| compound | space group | case | theory | remark | principal ²⁹Si hyperfine value (smallest in size) [MHz] | principal ²⁹Si hyperfine value (middle in size) [MHz] | principal ²⁹Si hyperfine value (largest in size) [MHz] |
|---|---|---|---|---|---|---|---|
| 4H-silicon carbide | - | Tc-for-Si substitution (Tc(Si)), 4H polytype, charge 0, spin 1/2, on the quasi-cubic site of Si, about C1 symmetry, nucleus: Si with 4 C at 1.88 to 1.89 Å, 3.09 Å from the atom with the most spin, mean of 2 alike | HSE06 | the isotropic part lacks core polarization | -37.8 | -37.9 | -47.3 |
| beta-silicon nitride | No. 176 | Ge–P defect pair (Ge(Si)–P(Si)), charge 0, spin 1/2, about C1 symmetry, nucleus: Si with 4 N at 1.74 Å, 4.52 Å from the atom with the most spin | HSE06 | this charge is never the stable one; the isotropic part lacks core polarization | -15.5 | -15.5 | -18.3 |